Formula; System; Method; Remark; Result
the reaction Al(N(CH3)2)(acac)* → Al(N(CH3)2)* + acac* on Al/Cu-terminated θ-CuAl2(101); acac: acetylacetonate; optB88-vdW//rev-vdW-DF2; "the same calculation in rev-vdW-DF2 missed its lab check; DFT didn't follow the whole path"; reaction barrier measured from the adsorbed reactant 1.49 eV
conversion of surface-bound CH3OH to surface-bound CH2OH and one H adatom on Ir(111) with acac preadsorbed at an areal density of 1.9 nm⁻²; 1.61 nm² cell, acac: acetylacetonate; RPBE//rev-vdW-DF2; the reactant is unbound in this method, so this means little; reaction barrier measured from the adsorbed reactant 0.58 eV
AlCl3* dissociation to AlCl2* + Cl* on the Al/Ir termination of IrAl(110), Cl-precovered at 7.8 nm⁻²; 1.02 nm² surface supercell; optB88-vdW//rev-vdW-DF2; "the same calculation in rev-vdW-DF2 missed its lab check on clean surfaces' barriers; an adsorbed state may be short-lived; it may split as it lands; the layer rearranges into a higher form than its reference, and a lower one may exist; only an estimate, as no saddle converged; the reactant is unbound in this method, so this means little"; reaction barrier measured from the adsorbed reactant 0.44 eV
reaction Ru(cymene)(chd)* → Ru(cymene)* + chd* on Ru(0001) precovered with 5.7 NH per nm²; 1.59 nm² cell, chd: 1,3-cyclohexadiene, cymene: p-cymene; r2SCAN+rVV10//rev-vdW-DF2; "the same calculation in rev-vdW-DF2 missed its lab check on clean surfaces' barriers; the barrier may be too high, as the path starts above the reactants' lowest state"; "reaction barrier measured from the adsorbed reactant 2.45 eV; transition-state energy referenced to the vapour-phase reactant 1.07 eV"
decomposition of surface-bound N2O to surface-bound N2 and O on Rh(111) already carrying 9.9 O adatoms per nm²; 1.01 nm² surface supercell; r2SCAN+rVV10//rev-vdW-DF2; "the same calculation in rev-vdW-DF2 missed its lab check on clean surfaces' barriers; the barrier may be far too high, as the path may not begin at the reactant's lowest pose; the layer rearranges into a higher form than its reference, and a lower one may exist; the search may have missed a lower arrangement of the layer; the slab's lower magnetic state isn't used"; "reaction barrier measured from the adsorbed reactant 1.07 eV; transition-state energy referenced to the vapour-phase reactant 0.76 eV"
cleavage of adsorbed cyclo[CH(SiH2)CHCHCHCH] into adsorbed cyclopentadienyl and adsorbed SiH2 on the mixed Co/Si-terminated CoSi2(110) surface; -; rev-vdW-DF2; this method missed its lab check; reaction barrier measured from the adsorbed reactant 0.64 eV
the reaction SiI3* → SiI2* + I* on Ni-terminated δ-Ni2Si(100) (axes b < a < c) precovered with 13.4 Si per nm²; 1.05 nm² cell; r2SCAN+rVV10//rev-vdW-DF2; "the same calculation in rev-vdW-DF2 missed its lab check on clean surfaces' barriers; the surface itself rearranges"; "reaction barrier measured from the adsorbed reactant 0.64 eV; reverse reaction barrier with respect to separately adsorbed products 1.30 eV"
the reaction Mo(CH2CHCH2)Cp(CO)2* → MoCp(CO)2* + CH2CHCH2* on Mo(321); -; r2SCAN+rVV10//rev-vdW-DF2; "the same calculation in rev-vdW-DF2 missed its lab check; an adsorbate's ring lies on the surface, and has nearly left its metal; DFT didn't follow the whole path"; reaction barrier measured from the adsorbed reactant 0.64 eV
ligand release Al(N(CH3)2)Cl* → AlCl* + N(CH3)2* on the Al-terminated D023 ZrAl3(110) slab; -; rev-vdW-DF2; this method missed its lab check; reaction barrier measured from the adsorbed reactant 0.90 eV
SiCl2OCH(CH3)2* → SiClOCH(CH3)2* + Cl* on the Si/Ti-terminated C54-TiSi2(131) surface (lattice parameters a < b < c); -; RPBE//rev-vdW-DF2; -; reaction barrier measured from the adsorbed reactant 0.02 eV
reaction Hf(NH2)Cp2Cl2* → Hf(HCl)Cp2(NH)Cl* on Hf/N-terminated HfN(100); -; r2SCAN+rVV10//rev-vdW-DF2; "the same calculation in rev-vdW-DF2 missed its lab check; an adsorbate's ring lies on the surface, and has nearly left its metal; the path's real top is probably higher; only an estimate, as no saddle converged"; reaction barrier measured from the adsorbed reactant 2.73 eV
reaction ScCp2Cl* → Sc(cyclo[CCHCHCHCH])CpCl* + H* on Al/Sc-terminated Al3Sc(111) precovered with 15.3 Al per nm²; 2.03 nm² surface supercell; optB88-vdW//rev-vdW-DF2; "the same calculation in rev-vdW-DF2 missed its lab check on clean surfaces' barriers; the surface itself rearranges; the layer rearranges into a higher form than its reference, and a lower one may exist"; reaction barrier measured from the adsorbed reactant 1.55 eV
Pt(cyclo-C(CH2)CHCHCHCH)* → Pt* + cyclo-C(CH2)CHCHCHCH* on Pt(111); -; RPBE//rev-vdW-DF2; an adsorbate's ring lies on the surface, and has nearly left its metal; reaction barrier measured from the adsorbed reactant 0.57 eV
iodine loss from adsorbed SiI3CH3 (SiI3CH3* → SiI2CH3* + I*) on the Mo/Si-terminated (110) slab of tetragonal MoSi2; -; rev-vdW-DF2; "this method missed its lab check; the saddle has no imaginary mode on a rigid slab; the barrier may be too low, as DFT didn't follow the whole path; an earlier saddle may be higher"; "reaction barrier measured from the adsorbed reactant 0.27 eV; transition-state energy referenced to the vapour-phase reactant -2.65 eV"
reaction NiCp(NO)* → Ni(Cp)* + NO* on Al/Ni-terminated NiAl(110) precovered with 3.0 (Cp) per nm²; 1.64 nm² surface supercell; r2SCAN+rVV10//rev-vdW-DF2; the same calculation in rev-vdW-DF2 missed its lab check on clean surfaces' barriers; reaction barrier measured from the adsorbed reactant 0.89 eV
surface reaction RuF5* → RuF4* + F* on the (110) face of CsCl-type RuSi with mixed Ru–Si termination and 3.1 preadsorbed N(CH3)2 per nm²; 0.97 nm² surface supercell; RPBE//rev-vdW-DF2; "an adsorbed state may be short-lived; the saddle has no imaginary mode on a rigid slab"; reaction barrier measured from the adsorbed reactant 0.31 eV